Q: What does HSE06 hybrid DFT give for Cd2Si2PSb3 in C2, No. 5?
A: The mean bond length between the Cd site and its 4 nearest neighbours is 2.761 angstrom.

Q: What does r2SCAN meta-GGA give for Cd2Zn2S3Se in Pm?
A: The mean bond length between the Cd site and its 4 nearest neighbours is 2.546 angstrom.

Q: What does r2SCAN meta-GGA give for CdC2N2Se2 in C2/c, No. 15?
A: The mean bond length between the Cd site and its 4 nearest neighbours is 2.495 angstrom.